Simulation summary

According to PET-MAD-S 1.6 (machine-learned potential), a nanosheet of Nb3WTe8 (remark: doubtful: the cell and its end members may not have kept one structure) has an alloy formation energy referenced to the corresponding WTe2 and NbTe2 sheets of -5.583 meV/atom.